Computed values

180° polarization domain wall on (11-20) in wurtzite-structure InN, the armchair inversion boundary, at -4% biaxial strain across the polar axis by DFT-PBEsol (remark: not checked against measurements; one structure has almost no gap) => EDW 298 mJ/m², Peierls barrier of the domain wall per unit area 314.3 mJ/m²
180° polarization domain wall on (31-40) in wurtzite-structure BeO, an IDB* with a kink every 3½ cells, whose step moves those kinks, at -4% biaxial strain across the polar axis by r²SCAN+rVV10 (remark: not checked against measurements) => EDW 300.7 mJ/m², Peierls barrier of the domain wall per unit area 188.4 mJ/m², critical field for barrierless motion of the entire domain wall at 0 K 40 MV/cm, polarization change across the domain wall 275.4 μC/cm2
the 180° domain wall on (11-20) in wurtzite CdS, the armchair inversion boundary by LDA on r²SCAN+rVV10 geometries (remark: not checked against measurements) => EDW 144.1 mJ/m², Peierls barrier of the domain wall per unit area 111.8 mJ/m²
the 180° domain wall on (10-10) in wurtzite Al0.500Sc0.250Y0.250N, the zigzag inversion boundary IDB*, one random arrangement of 216 sites by r²SCAN on r²SCAN+rVV10 geometries (remark: not checked against measurements) => EDW 151 mJ/m², average activation energy per unit wall area for moving a flat domain wall by one step 223 mJ/m²
the 180° domain wall on (010) in polar orthorhombic (Pca21) Hf0.500Zr0.500O2, with the tetragonal pattern reversed and the polar layers in register, which is locally Pbca, one random arrangement of 168 sites by HSE06 on r²SCAN+rVV10 geometries (remark: not checked against measurements) => EDW -3 mJ/m², mean barrier for the wall to move one step, held flat (with oxygen staying in its cation tetrahedron) 523 mJ/m²
180° polarization domain wall on (21-30) in wurtzite-structure GaN, an IDB* with a kink every 2½ cells, whose step moves those kinks, at -3% biaxial strain across the polar axis by DFT-r2SCAN (remark: not checked against measurements) => EDW 435.2 mJ/m², Peierls barrier of the domain wall per unit area 266.7 mJ/m², polarization change across the domain wall 292.7 μC/cm2
the 180° domain wall on (010) in polar orthorhombic (Pca21) HfO2, with the tetragonal pattern kept and the polar layers shifted by half a cell, strained across the polar axis by -3% along a and 0% along b by DFT-r2SCAN (remark: not checked against measurements) => EDW 380.5 mJ/m², barrier for the whole wall to move one step, with oxygen staying in its cation tetrahedron 113.3 mJ/m², difference in polarization between the two sides of the wall, O staying in its cation tetrahedron 113.8 μC/cm2
180° ferroelectric domain wall parallel to (010) in the polar orthorhombic (Pca2_1) phase of Hf₀.₆₂₅Zr₀.₃₇₅O₂, with the tetragonal pattern reversed and the polar layers in register, which is locally Pbca, one random arrangement of 168 sites by LDA on r²SCAN+rVV10 geometries (remark: not checked against measurements) => EDW -35 mJ/m², mean barrier for the wall to move one step, held flat (with oxygen crossing the cation plane) 256 mJ/m²
180° ferroelectric domain wall parallel to (100) in the polar orthorhombic (Pca2_1) phase of ZrO₂, with the tetragonal pattern reversed and the polar layers in register, at +2% biaxial strain across the polar axis by HSE06 on r²SCAN+rVV10 geometries (remark: not checked against measurements) => EDW 403.6 mJ/m², barrier for the whole wall to move one step with oxygen crossing the cation plane 17.6 mJ/m²
180° polarization domain wall on (31-40) in wurtzite-structure BN, an IDB* with a kink every 3½ cells, whose step moves those kinks by DFT-PBEsol (remark: not checked against measurements) => EDW 910.1 mJ/m², Peierls barrier of the domain wall per unit area 457.7 mJ/m², polarization change across the domain wall 426.7 μC/cm2
180° ferroelectric domain wall parallel to (110) in the polar orthorhombic (Pca2_1) phase of Hf₀.₅Zr₀.₅O₂, with the tetragonal pattern kept and the polar layers shifted by half a cell, cations ordered in planes that alternate along a by DFT-r2SCAN (remark: not checked against measurements) => EDW 362.9 mJ/m², barrier for the whole wall to move one step, with oxygen staying in its cation tetrahedron 23.4 mJ/m², difference in polarization between the two sides of the wall, O staying in its cation tetrahedron 103.9 μC/cm2
180° domain wall on (11-20) in R3c LiNbO₃, the Y wall, at +2% biaxial strain across the polar axis by DFT-PBEsol (remark: not checked against measurements) => EDW 132.6 mJ/m², Peierls barrier of the domain wall per unit area 32.4 mJ/m², polarization change across the domain wall 153.6 μC/cm2
180° polarization domain wall on (10-10) in wurtzite-structure Al₀.₅₀₀Sc₀.₅₀₀N, the zigzag inversion boundary IDB*, one random arrangement of 216 sites by r²SCAN+rVV10 (remark: not checked against measurements) => EDW 135 mJ/m², average activation energy per unit wall area for moving a flat domain wall by one step 138 mJ/m²
180° polarization domain wall on (11-20) in wurtzite-structure Al₀.₅₀₀Sc₀.₂₅₀Ga₀.₂₅₀N, the armchair inversion boundary, one random arrangement of 240 sites by HSE06 on r²SCAN+rVV10 geometries (remark: not checked against measurements) => EDW 220 mJ/m², average activation energy per unit wall area for moving a flat domain wall by one step 210 mJ/m²
180° polarization domain wall on (10-10) in wurtzite-structure CdSe, the zigzag inversion boundary IDB*, at +3% biaxial strain across the polar axis by DFT-r2SCAN (remark: not checked against measurements) => EDW 70.2 mJ/m², Peierls barrier of the domain wall per unit area 128.7 mJ/m², polarization change across the domain wall 88.5 μC/cm2
180° polarization domain wall on (10-10) in wurtzite-structure Al₀.₆₆₇Sc₀.₁₆₇Ga₀.₁₆₇N, the zigzag inversion boundary IDB*, one random arrangement of 216 sites by PBEsol on r²SCAN+rVV10 geometries (remark: not checked against measurements) => EDW 203 mJ/m², average activation energy per unit wall area for moving a flat domain wall by one step 413 mJ/m²